First-principles data

## corundum (Al2O3), Cl_O–Ge_Al, charge -1, spin 1/2, about C1 symmetry, nucleus: Cl with 3 Al at 2.12 to 2.22 Å and 1 Ge at 2.65 Å, part of the defect, 2.65 Å from the atom with the most spin
HSE06 results
remark: the isotropic part lacks core polarization; in a test radical the isotropic part was over 25% off the all-electron value
smallest-magnitude principal value of the ³⁵Cl hyperfine tensor: 31.6 MHz
chlorine-35 hyperfine interaction principal value of second-largest magnitude: 32.1 MHz
³⁵Cl principal hyperfine coupling constant of largest magnitude: 44.9 MHz